a-InZnO (In:Zn = 1:2), O atom (bonded to 2 In and 2 Zn; to 2 In and 3 Zn without the defect; 2.59 Å from the defect) at an O vacancy (charge +2; the missing O was bonded to 1 In and 3 Zn; nearest metals Zn at 2.1 Å, Zn at 2.3 Å, In at 2.6 Å, Zn at 2.9 Å and Zn at 2.9 Å) by LAK on r²SCAN geometries (remark: such values missed their lab check; a learned potential made the glass) -> quadrupole coupling C_Q of ¹⁷O -2.86 MHz
a-InZnO (In:Zn = 1:5), O atom (bonded to 1 In and 3 Zn; 3.16 Å from the defect) at an O vacancy (charge 0; the missing O was bonded to 1 In and 3 Zn; nearest metals Zn at 1.7 Å, Zn at 1.9 Å, Zn at 2.0 Å, In at 2.6 Å and Zn at 3.1 Å) by LAK on r²SCAN geometries (remark: such values missed their lab check; a learned potential made the glass; it may ionize in a larger cell) -> quadrupole coupling C_Q of ¹⁷O 2.27 MHz
a-GaZnO (Ga:Zn = 1:1), O atom (bonded to 2 Ga and 2 Zn; 3.68 Å from the defect) at interstitial H (charge -1; as a hydroxyl; nearest metals Ga at 2.4 Å, Zn at 2.5 Å, Zn at 2.5 Å, Ga at 2.8 Å and Ga at 3.0 Å) by DFT-r2SCAN (remark: such values missed their lab check; a learned potential made the glass; metals trap two of the electrons; the sign means little, as η is near 1) -> quadrupole coupling C_Q of ¹⁷O -3.55 MHz, field-gradient asymmetry η 0.96
a-InZnO (In:Zn = 1:1), O atom (bonded to 2 In and 2 Zn; 3.41 Å from the defect) at an O vacancy with one H 2.2 Å away (charge -1; as H on metal; the missing O was bonded to 2 In and 1 Zn; the metals nearest to the vacant site are Zn at 1.7 Å, In at 1.7 Å, In at 1.9 Å, Zn at 3.1 Å and Zn at 3.5 Å) by DFT-r2SCAN (remark: such values missed their lab check; a learned potential made the glass; it may ionize in a larger cell; metals trap two of the electrons, and in HSE06 such forms are almost never as stable as charge +1) -> quadrupole coupling C_Q of ¹⁷O 1.34 MHz, field-gradient asymmetry η 0.41
a-GaZnO (Ga:Zn = 1:5), O atom (bonded to 4 Zn; 3.10 Å from the defect) at an O vacancy holding two H (charge 0; as two H on metals; the missing O was bonded to 2 Ga and 1 Zn; nearest metals Ga at 1.8 Å, Zn at 2.0 Å, Ga at 2.8 Å, Zn at 3.2 Å and Zn at 3.3 Å) by LAK on r²SCAN geometries (remark: such values missed their lab check; a learned potential made the glass; includes a lasting rearrangement of the glass; the sign means little, as η is near 1) -> quadrupole coupling C_Q of ¹⁷O -2.52 MHz
a-GaZnO (Ga:Zn = 5:1), O atom (bonded to 3 Ga and 1 Zn; to 3 Ga without the defect; 3.63 Å from the defect) at an O vacancy (charge +2; the missing O was bonded to 3 Ga; nearest metals Ga at 1.8 Å, Ga at 1.9 Å, Ga at 2.6 Å, Ga at 3.2 Å and Ga at 3.3 Å) by LAK on r²SCAN geometries (remark: such values missed their lab check; a learned potential made the glass; includes a lasting rearrangement of the glass) -> quadrupole coupling C_Q of ¹⁷O 2.17 MHz
amorphous In-Ga oxide (In:Ga = 2:1), O atom (bonded to 3 In and 1 Ga at 1.86 to 2.39 Å), defect-free, quenched sample 8 by r²SCAN with semicore states (remark: such values missed their lab check; a learned potential made the glass) -> quadrupole coupling C_Q of ¹⁷O 3.71 MHz
amorphous In-Ga-Zn oxide (In:Ga:Zn = 2:1:3), O atom (bonded to 4 Zn at 1.94 to 2.17 Å), defect-free, quenched sample 7 by LAK on r²SCAN geometries (remark: such values missed their lab check; a learned potential made the glass) -> quadrupole coupling C_Q of ¹⁷O 3.27 MHz